Calculated properties

[vdW-DF] ordered Sn0.25Ge0.75Te (#38) (remark: doubtful: the cell and its end members may not have kept one structure): energy of mixing ΔE_mix (reference states: GeTe and SnTe, both in space group I4/mmm) = 12.72 meV atom⁻¹